CaAg2SnTe4 in I-42m by HSE06 (remark: doubtful: it includes the strain energy of another functional's geometry) → ΔEf -0.57 eV per atom
Ca3SnPb2Se6 in C2/m by r2SCAN+SOC → ΔEf -1.41 eV per atom
sodium hexafluorobismuthate in P312 by r2SCAN → ΔEf -2.34 eV per atom
InGaAl₂Sb₂As₂ in Cm by PET-OMAD-S (machine-learned potential) → ΔEf -0.19 eV per atom